DFT results

AlHCl* → AlCl* + H* on Co(0001) by optB88-vdW//rev-vdW-DF2 (remark: the same calculation in rev-vdW-DF2 missed its lab check; the saddle is mainly another motion than the bond's breaking) → reaction barrier measured from the adsorbed reactant 0.18 eV
beta-Si3N4 (#176), point defect O_i, q = -2, w/o free-carrier scattering, directional avg. by PBEsol (partly with r²SCAN force constants) + T-matrix and Boltzmann transport (remark: the same calculation in r2SCAN missed its lab check on dopants that give free carriers; the defect's scattering is probably a little low; this method makes the pure crystal's conductivity far too high) → κL at 300 K with 1 × 10¹⁷ defects/cm³ 163 W m-1 K-1, lattice thermal conductivity (LTC) with 1 × 10^18 defects/cm^3 at T = 300 K 161 W m-1 K-1, phonon thermal conductivity at 300 K and a defect density of 1 × 10¹⁹ cm⁻³ 145 W m-1 K-1, lattice thermal conductivity (LTC) with 1 × 10^20 defects/cm^3 at T = 300 K 90.9 W m-1 K-1, lattice thermal conductivity κL (300 K, 1e21 defects/cm³) 38.7 W m-1 K-1
H-covered Si(001)-2×1, reaction H* + H* → H2(g) (recombinative desorption) at facing atoms of two dimer rows (Ge-H and Ge-H), 2.36 nm² cell by transition-state theory on rev-vdW-DF2//r²SCAN+rVV10 (remark: r2SCAN+rVV10 missed its lab check on barriers; the path was followed in a higher electronic state) → log10 of the rate coefficient for crossing the barrier, in s⁻¹, at 400 °C 1.1, log10 of the rate coefficient for crossing the barrier, in s⁻¹, at 600 °C 4.0, log10 of the rate coefficient for crossing the barrier, in s⁻¹, at 800 °C 5.8, log10 of the rate coefficient for crossing the barrier, in s⁻¹, at 1000 °C 7.0
4H-SiC (#186), O_C–O_i pair, 4H polytype, charge +1, spin 1/2, on the hexagonal site of C, about Cs symmetry, nucleus: O with 3 Si at 1.75 to 1.80 Å, part of the defect, 2.75 Å from the atom with the most spin by r²SCAN on HSE06 geometries (remark: this charge is never the stable one; in a test radical the isotropic part was over 25% off the all-electron value) → ¹⁷O isotropic hyperfine coupling constant -115 MHz, anisotropic part b of the ¹⁷O hyperfine interaction (A∥ = a_iso + 2b) -7.10 MHz
bare GaN(10-10), C atom (in C2H5S; bonded to 3 H and C) of reacted EtSH (split into C2H5S (on Ga) and H (on N)), coverage 1.01 per nm² by r²SCAN ΔSCF on r²SCAN+rVV10 geometries (remark: not checked against measurements; other products may be lower) → C 1s binding energy shift relative to C bonded to 3 H and C in gas-phase ethanethiol -1.35 eV, initial-state part of the C 1s shift (relative to C bonded to 3 H and C in gaseous EtSH) 0.35 eV, final-state (screening) part of the C 1s shift (relative to C bonded to 3 H and C in gaseous EtSH) -1.70 eV
sodium–yttrium neutral-atom pair in isolation, lowest electronic state found, unrestricted calculation by scalar-relativistic r²SCAN → ⟨S²⟩(R = 3 Å) 1.19
H3O⁺-assisted hydrolysis of Si(OSiH3)2F–OSiH3 (a cluster mimicking SiO2) at the Si–O bond in water, extra explicit waters: 3, etchant: 1 M, mechanism: associative by DLPNO-CCSD(T)/CBS//B3LYP-D4 plus ωB97M-V/SMD solvation (remark: this method missed its lab check; probably too high, as the hydronium must stay beside the bond) → G_rel of the reactant complex (RC) at 25 °C, with the infinitely separated reactants set to zero 44.6 kJ/mol, ΔG_TS1 relative to the sum of the isolated reactants (Si–O bond making, T = 25 °C) 85.9 kJ/mol, free energy ΔG of the reaction intermediate referenced to infinitely separated reactants (adduct, 25 °C) 84.9 kJ/mol, free energy at 25 °C of the transition state TS2 for Si–O cleavage with 2-fold H transfer relative to the reactants at infinite separation 113.1 kJ/mol, ΔG(separated reactants → product complex) at 25 °C 62.5 kJ/mol
cubic diamond (C), point defect Sc_C, BTE-RTA, T = 300 K, q = +1, n_def = 1e20 cm⁻³, carrier-phonon scattering not included by HSE06 (partly with r²SCAN force constants) + T-matrix and Boltzmann transport (remark: the same calculation in r2SCAN missed its lab check on dopants that give free carriers; rough, as its electronic state depends on the k-points) → 50% accumulation frequency of the lattice thermal conductivity 5.4 THz, phonon mean free path ℓ at which the normalised accumulated κ is 50% 980 nm
Br atom loss from gaseous CF2BrCF2Br to form CF2BrCF2, parent molecule: 1,2-dibromotetrafluoroethane by ωB97M-V//ωB97X-D3(BJ) (remark: not checked against measurements) → 0 K bond dissociation energy 2.82 eV
gaseous MgH(NEtMe)⁺, doublet, cation of: (ethylmethylamido)hydridomagnesium by ωB97X-D3(BJ) → Hirshfeld atomic charge of Mg 0.69 e, Hirshfeld charge on the terminal H atom bonded to the central Mg -0.19 e, Hirshfeld partial charge on the ethylmethylamino group 0.51 e, Hirshfeld atomic spin population of magnesium 0.03, net Hirshfeld spin population at the lone H ligand of the central Mg 0.00, ethylmethylamido Hirshfeld spin population 0.97
iodine–bismuth neutral-atom pair in isolation, lowest-energy state found, with respect to the isolated atoms by scalar-relativistic CCSD(T) (remark: not checked against measurements; lacks spin-orbit coupling, which matters here) → interatomic potential at 2 Å 6.203 eV, interatomic potential at 2.2 Å 1.261 eV, interatomic potential at 2.4 Å -1.015 eV, interatomic potential at 2.6 Å -1.905 eV
interstitial H in a non-crystalline In-Ga-Zn mixed oxide (In:Ga:Zn = 4:1:1 by moles of metal) by HSE (remark: a learned potential made the glass; the activation energy is too high, to judge by measurements) → standard deviation across samples of the long-range diffusion barrier starting from the lowest-energy site, charge +1 0.23 eV
amorphous indium-zinc oxide (2:1 In:Zn), In atom (bonded to 6 O; 2.19 Å from the defect) at an O vacancy (charge +2; the missing O was bonded to 3 In; nearest metals In at 2.2 Å, In at 2.4 Å, In at 2.6 Å, In at 3.2 Å and Zn at 3.3 Å) by LAK on r²SCAN geometries (remark: such values missed their lab check, which had only other elements; a learned potential made the glass) → C_Q(¹¹⁵In) -150 MHz
fragmentation Ta(NH3)Br4(a) → TaBr4(a) + NH3(a) on (10-11)-oriented ε-TaN with nitrogen termination by r²SCAN+rVV10//rev-vdW-DF2 (remark: this method puts whole depositions too far uphill) → reaction energy relative to isolated adsorbed species, without coadsorbate interactions -1.01 eV
β polymorph of Ga2O3 (C2/m) with 6.3×10²⁰ tungsten atoms per cm³ in place of 1.67% of its gallium atoms, neutral dopants periodically arranged on Cs sites with 6-fold oxygen coordination, undoped lattice constants from r2SCAN, SOC omitted by TASK on r²SCAN geometries (remark: not checked against measurements) → electron–dopant scattering potential (rms matrix element × cell volume) for states 0.56 Å⁻¹ apart and 0.92 eV from the band edge 40 eV Å³
clean Cu(100), ordered monolayer of the thiol C2H6S (R-SH → RS* + ½ H2, R = ethyl), 5.26 molecules/nm², 2 per cell by rev-vdW-DF2 (remark: not checked against measurements) → work function of the bare surface 4.81 eV
Si-substituted ZnO (P63mc, Zn-site dopant fraction 1.39%, dopant density 5.9×10²⁰ cm⁻³), periodic charge-neutral doping, pristine r2SCAN lattice constants, SOC not included by r²SCAN (remark: the same calculation in HSE06 missed its lab check) → calculated Δ(EC − EV) of the pristine host with the same density n of jellium-compensated electrons -0.025 eV, absorption-edge upshift ΔE (undoped host + jellium, same electron concentration n) 1.335 eV, optical effective mass of the undoped host with the same number of electrons added in a jellium background 0.469 m_0, unscreened ωp of the jellium-compensated pristine host at equal electron concentration 1.86 eV
W replacing Si at the coincidence heterointerface of the tetragonal polymorph of WSi2, (110) face, and the Ti-terminated (111) face of TiN, interface supercell with 4:9 surface cells, twist 0.2°, TiN strain components 1.2% and 0.4%, 1 antisite atom per 0.71 nm² by r²SCAN (remark: this method missed its lab check; an idealized interface, with no sites tried inside the TiN; the conductor would break within itself first) → antisite-induced change in W_sep per atom, Rice–Wang thermodynamic model, antisite on the WSi2 fracture surface (negative if embrittling) -0.97 eV, work-of-separation change per unit area with the antisite atom on the WSi2 fracture surface -0.22 J/m^2
4-layer stack of InSe in AbbA CaaC AccA CbbC stacking, stacking sequence read from the bottom up, capital letters denote anions by LDA (remark: not checked against measurements) → calculated bandgap energy 0.70 eV
amorphous indium-zinc oxide (1:5 In:Zn), Zn atom (bonded to 4 O; 3.84 Å from the defect) at interstitial H (charge +1; as a hydroxyl; nearest metals Zn at 2.4 Å, Zn at 2.5 Å, Zn at 2.5 Å, Zn at 2.6 Å and Zn at 2.7 Å) by LAK on r²SCAN geometries (remark: such values missed their lab check; a learned potential made the glass; includes a lasting rearrangement of the glass) → ⁶⁷Zn NQCC (C_Q) -16.0 MHz
TiO2 in the rutile structure, (100) film strained 25% of the way to the lattice of MoO2, space group Pnnm by r²SCAN+rVV10 (remark: not checked against measurements) → strain energy with respect to the stress-free structure 9.7 meV per formula unit, ½(σ11 + σ22) in the film plane (positive when tensile) -2.1 GPa, in-plane lattice-mismatch strain via basal parameter a (negative if compressive) 1.44 %, in-plane film strain due to the mismatch in c (positive if tensile) -1.44 %
gas-phase reaction PtF4 → PtF3 + F by a collision-limit estimate on ωB97M-V//PBE0-D3(BJ) (remark: not checked against measurements; spin-orbit coupling is treated only roughly) → upper bound on log10(k∞/s⁻¹) at 200 °C -11.9, upper bound on log10(k∞/s⁻¹) at 300 °C -6.8, upper bound on log10(k∞/s⁻¹) at 400 °C -3.2
reaction CO* → C* + O* on Si-terminated IrSi(011) (axes b < a < c) by rev-vdW-DF2 → C–O distance in the transition state, breaking bond 2.24 Å, magnitude of the TS imaginary frequency with the slab atoms held fixed 233 1/cm, q_Bader(ads) at the TS -1.45 e, zero-point vibrational energy correction to the forward reaction barrier -0.07 eV
the reaction CO2* → CO* + O* on Al/Rh-terminated RhAl(110) by harmonic transition-state theory on r²SCAN+rVV10//rev-vdW-DF2 (remark: the same calculation in rev-vdW-DF2 missed its lab check on barriers) → log10(kf/s⁻¹) at 200 °C 9.5, log10(kf/s⁻¹) at 300 °C 10.2, log10(kf/s⁻¹) at 400 °C 10.7, lg(k_rev/s⁻¹) at 300 °C, site-normalised, unit coverages -2.9, log10 of the reaction probability per incident gas molecule at 300 °C -1.5
bare AlN(10-10), surface N atom (bonded to 3 Al, and to Al of the adsorbate; 0.2 Å above the adsorbate-free surface's top heavy atom; one of 2 alike) beside reacted AlMe2Cl (split into CH3AlCl (on Al and N) and CH3 (on Al)), coverage 1.08 per nm² by r²SCAN ΔSCF on r²SCAN+rVV10 geometries (remark: its lab check passed, but had no case like this; other products may be lower) → N 1s BE (vs. E_vac of the adsorbate-free surface, one-point calibration to experiment) 401.28 eV, N 1s CLS relative to the substrate component 0.18 eV, initial-state contribution to the N 1s core-level shift relative to the substrate peak 0.22 eV, final-state relaxation term in BE(N 1s) − BE(substrate N 1s) -0.04 eV
the gas-phase dissociation SiF2(OiPr) → SiF(OiPr) + F by PBE0-D3(BJ)//ωB97X-D3(BJ) (remark: not checked against measurements) → 0 K bond dissociation energy 4.51 eV
unsupported (100) nanosheet comprising 8 cationic layers of orthorhombic Pca21-HfO2, polar c axis, optimized in-plane lattice constants, as-cut surface areas used, unpassivated by HSE06 on r²SCAN+rVV10 geometries (remark: this method missed its lab check; the k-mesh can miss a band edge) → ionisation potential from the bulk valence band maximum averaged over the two faces 9.03 eV
an adlayer of NH on Si-terminated hexagonal MoSi2(10-11), 1.07 nm² cell by rev-vdW-DF2 (remark: the surface itself rearranges; lies above a mixture of thinner and denser layers in rev-vdW-DF2) → WF at 14.1 per nm² 3.29 eV, mean Bader charge per adsorbate at 14.1 per nm² -1.45 e
amorphous In-Zn oxide (In:Zn = 5:1), Zn atom (bonded to 4 O; 2.68 Å from the defect) at an O vacancy (charge +2; the missing O was bonded to 1 In and 2 Zn; nearest metals In at 2.4 Å, Zn at 2.4 Å, Zn at 2.7 Å, In at 3.6 Å and In at 3.7 Å) by r²SCAN (remark: not checked against measurements; a learned potential made the glass; without the cell's charged background, about 0.2 eV higher per unit of positive charge; with the core hole its sign may differ) → initial-state contribution to the Zn 1s binding energy shift from the average over Zn atoms in the defect-free film 0.38 eV, defect-induced initial-state shift in the Zn 1s binding energy of the same atom 0.47 eV
formation of the TiF3(NH3)⁺/F⁻ ion pair in electron collisions with free TiF4(NH3) molecules by B2GP-PLYP-D3(BJ)//ωB97X-D3(BJ) (remark: not checked against measurements) → thermochemical threshold Eth(0 K) 9.24 eV
gas-phase dissociation Si(OH)2(OMe)2 → Si(OH)2(OMe) + OCH3 by ωB97M-V//ωB97X-D3(BJ) (remark: not checked against measurements) → 0 K bond dissociation energy 5.33 eV
single Ru adatom on one layer of pseudomorphic Ta on Mo(110) by r²SCAN+rVV10 (remark: the added element's arrangement is assumed) → nearest-neighbour distance to Ta at the preferred adsorption site 2.42 Å, height above the topmost atom of the clean surface at the most stable adsorption site 1.81 Å, Bader charge at the lowest-energy site -0.94 e, abs(ms) of the adatom from Hirshfeld partitioning, lowest-energy adsorption site 0.00 μB